Calculated properties

r2SCAN+rVV10 predicts that CsAgGeF6 (P312) has a V/N of 19.5 A^3/atom.